According to CHGNet 0.3.0 (machine-learned potential), tetragonal CdInSeTe in P4/mmm (uniaxially strained by +4.5% along [110], zero transverse strain) has a strain energy Es of 3.745 meV per atom and a σ (uniaxial, tension positive) of 0.875 GPa.
At the PBEsol level, rhombohedral Cd2IP in R3m (ε_[1-100] = +2%, uniaxial) shows a strain energy Es of 1.763 meV per atom and a σ (uniaxial, tension positive) of 0.995 GPa.
At the PBEsol level, monoclinic Sc2GaAlO6 (scandium gallium aluminum oxide) in Cm (uniaxially strained by -1.5% along [100], zero transverse strain) shows a strain energy Es of 1.247 meV per atom and a σ (uniaxial, tension positive) of -1.951 GPa.
At the Stillinger-Weber (force field) level, wurtzite ZnSe in P63mc (+2.4% biaxial strain in the (10-10) plane) shows a strain energy Es of 8.850 meV per atom and a mean in-plane stress σ∥ (positive = tensile) of 2.644 GPa.
According to MACE-MPA-0+D3(BJ) (machine-learned potential), tetragonal Hf2N4Si in I-42d (biaxially strained by +2.4% in the (001) plane) has a strain energy Es of 15.24 meV per atom and a mean in-plane stress σ∥ (positive = tensile) of 8.305 GPa.
According to GFN1-xTB (tight binding), SC16 GaAs in Pa-3 (+3% biaxial strain in the (111) plane) has a strain energy Es of 11.78 meV per atom and a mean in-plane stress σ∥ (positive = tensile) of 2.703 GPa.
According to SevenNet-l3i5 (machine-learned potential), monoclinic C3N3Nb2Ti4 in Pm (biaxially strained by +0.8% in the (001) plane) has a strain energy Es of 1.937 meV per atom and a mean in-plane stress σ∥ (positive = tensile) of 3.711 GPa.
At the SevenNet-l3i5 (machine-learned potential) level, trigonal ordered Sc0.5Ga0.5N in P3m1 (sheared by +5.4% between the [11-20] and [0001] axes) shows a strain energy Es of 5.633 meV per atom and a τ of 2.532 GPa.
At the PET-OMat-S (machine-learned potential) level, orthorhombic AgCu2Al3 intermetallic in Fmm2 (+1.6% biaxial strain parallel to (001), zero out-of-plane strain) shows a strain energy Es of 4.853 meV per atom and a mean in-plane stress σ∥ (positive = tensile) of 3.064 GPa.
According to rigid-ion Morse (force field), forsterite (Mg2SiO4) in Pnma (+1.5% uniaxial strain along [100]) has a strain energy Es of 1.020 meV per atom and a σ (uniaxial, tension positive) of 2.017 GPa.
According to PET-OMat-S (machine-learned potential), tetragonal NbFeCo3Cu3 intermetallic in P-4m2 (ε_[001] = -1.2%, uniaxial) has a strain energy Es of 0.636 meV per atom and a σ (uniaxial, tension positive) of -1.393 GPa.
According to PET-OMAD-S+D3(BJ) (machine-learned potential), HfZrSSe3 in P3m1 (+1.5% biaxial strain in the (0001) plane) has a strain energy Es of 4.108 meV per atom and a mean in-plane stress σ∥ (positive = tensile) of 1.946 GPa.